Calculated properties

We ran DFT-r2SCAN on CdSnSb2 (I-42d, no. 122) (biaxially strained by +0.75% in the (001) plane) and found that its strain perpendicular to the (001) plane is -0.824 %.
We ran DFT-PBEsol on lead dibromide (P42/mnm, no. 136) (biaxially strained by +0.5% in the (001) plane) and found that its strain perpendicular to the (001) plane is -0.641 %.
We ran DFT-r2SCAN on SrPd2As2 (I4/mmm, no. 139) (biaxially strained by +1% in the (001) plane) and found that its strain perpendicular to the (001) plane is -1.017 %.
When TiNbRu4Al2 (P4/mmm, no. 123) (biaxially strained by +2% in the (001) plane) is calculated with DFT-r2SCAN, the strain perpendicular to the (001) plane is -1.490 %.
When Pt5InP (P4/mmm) (-1.5% biaxial strain in the (001) plane) is calculated with DFT-PBEsol, the strain perpendicular to the (001) plane is 1.434 %.
We ran DFT-PBE on cassiterite (stannic oxide) (biaxially strained by +2% in the (001) plane) and found that its strain perpendicular to the (001) plane is -1.253 %.
When GeSi2 (I-4m2, no. 119) (biaxially strained by -1% in the (001) plane) is calculated with DFT-PBEsol, the strain perpendicular to the (001) plane is 0.788 %.
When MnFe2Ni9 (P4/mmm) (-0.8% biaxial strain in the (001) plane) is calculated with DFT-PBEsol, the strain perpendicular to the (001) plane is 0.922 %.